First-principles data

gaseous Ni(OH)(hfac)⁺, doublet, cation of: (hexafluoroacetylacetonato)(hydroxo)nickel | ωB97X-D3(BJ) (remark: a ground state's spin is unsure) | length of the shortest bond between central Ni and ligand O 1.704 Å | max. central atom-ligand distance d(Ni-O) 2.061 Å | smallest oxygen–nickel–oxygen angle 87 deg | ∠(O–Ni–O)_max 160 deg